Simulation summary

Ir(111), with a quarter layer of O in fcc hollows (2×2), surface Ir atom (bonded to 9 Ir, and to Co of the adsorbate; 1.2 Å below the adsorbate-free surface's top heavy atom; one of 2 alike) beside intact adsorbed CoCp(CO)2, coverage 0.98 per nm²
functional: r²SCAN on r²SCAN+rVV10 geometries
remark: partly dissociated, with a bond stretched by over 18%; at best metastable, as a reacted form is lower; a bond of the surface opens
Bader charge of Ir (ground state): -0.04 e
Bader charge of Ir (with the core hole, counting its charge): -0.20 e